| Crystal | Case | Theory | Remark | Minimum segregation energy over all sites, relative to a substitutional site in bulk TiSi2 (negative if bound) [eV] |
|---|---|---|---|---|
| substitutional Ti on Si sites at the (011) twin boundary of C54-TiSi2 | one antisite atom per 1.13 nm², with a the shortest axis and c the longest | RPBE | not checked against measurements | -0.12 |